1. Ru thermal ALD on Ru(10-15) with Ru(Me-amd)2(CO)2 as the precursor and Si2H6 as the co-reactant, doses: 10 Pa for 2 s then 100 Pa for 10 s, with 5 s purges, Me-amd: N,N'-dimethylacetamidinate: a mean-field microkinetic model on rev-vdW-DF2 (worse than guessing on published processes) (remark: this model missed its lab check; every site acts as a step edge in the model; the precursor already loosens a ligand as it lands; the model has no sink for the precursor's carbon, so any that stays limits growth; saturation is unsure, as dense layers rebuild the surface; no growth of Ru, with solid Ru2Si3 favoured; that may be false, as this functional puts deposition too far uphill) net growth per cycle (GPC) of Ru at 200 °C 0.0073 atoms/nm², net growth per cycle (GPC) of Ru at 300 °C 0.013 atoms/nm², net growth per cycle (GPC) of Ru at 400 °C 0.031 atoms/nm²